Computed values

| Compound | System | Functional | Remark | O-H bond length (charge state 0) [Å] | Harmonic O-H stretch wavenumber (charge state 0) [cm-1] | Anharmonic O-H stretch wavenumber (charge state 0) [cm-1] | Harmonic O-D stretch wavenumber (charge state 0) [cm-1] | Anharmonic O-D stretch wavenumber (charge state 0) [cm-1] |
|---|---|---|---|---|---|---|---|---|
| threefold-coordinated Si (three Si neighbours) with added OH, close to the interface of Si$_{2}$N$_{2}$O on Si(001) | 1.0 Å deep in Si, measured from interface 2 | DFT-r2SCAN | one site in one model; its depth differs with its charge; this method missed its lab check | 0.979 | 3413 | 3121 | 2484 | 2331 |
| O dangling bond (backed by one Si) with added H near the interface of amorphous SiO2 on monolayer MoS2 | 1.5 Å deep in a-SiO$_{2}$, measured from interface 1 | r²SCAN+rVV10 | one site in one model; this method missed its lab check | 0.963 | 3797 | 3627 | 2764 | 2673 |